Simulation summary

Crystal; Space group; System; Functional; Remark; Principal ²⁹Si hyperfine value (smallest in size) [MHz]; Principal ²⁹Si hyperfine value (middle in size) [MHz]; Principal ²⁹Si hyperfine value (largest in size) [MHz]
diamond cubic Si; -; Pt on a lattice site next to S on a lattice site (Pt_{Si}–S_{Si}), charge -1, spin 1/2, about Cs symmetry, nucleus: Si with 1 S at 2.20 Å and 3 Si at 2.32 to 2.39 Å, 3.73 Å from the atom with the most spin, mean of 2 alike; HSE06; "this charge is never the stable one; the isotropic part lacks core polarization"; -11.0; -11.3; -14.8
4H-SiC; P6_3mc; Cl replacing C next to vanadium replacing Si, 4H polytype, charge +1, spin 3/2, on the quasi-cubic site of C and the quasi-cubic site of Si, about Cs symmetry, nucleus: Si with 4 C at 1.88 to 1.90 Å, 5.62 Å from the atom with the most spin; HSE06; the isotropic part lacks core polarization; -27.6; -27.6; -29.6